HSE06 run on 3C-SiC (space group F-43m, #216), manganese atom occupying a silicon lattice site, 3C polytype, charge 0, spin 3/2, about Cs symmetry, nucleus: C with 3 Si at 1.87 to 1.89 Å and 1 Mn at 1.97 Å, 1.97 Å from the atom with the most spin, mean of 2 alike finished: smallest-magnitude principal value of the ¹³C hyperfine tensor = -16.8 MHz, intermediate-magnitude principal value of the ¹³C hyperfine tensor = -19.0 MHz, A(¹³C) principal value (largest in magnitude) = -32.5 MHz, core contribution to A_iso(¹³C) = 7.64 MHz
HSE06 run on C (space group Fd-3m), Ge on C's site next to interstitial C, charge -1, spin 1/2, about Cs symmetry, nucleus: C with 4 C at 1.50 to 1.56 Å, 2.17 Å from the atom with the most spin, mean of 2 alike finished: smallest-magnitude principal value of the ¹³C hyperfine tensor = 39.6 MHz, intermediate-magnitude principal value of the ¹³C hyperfine tensor = 40.3 MHz, A(¹³C) principal value (largest in magnitude) = 51.1 MHz, core contribution to A_iso(¹³C) = -2.33 MHz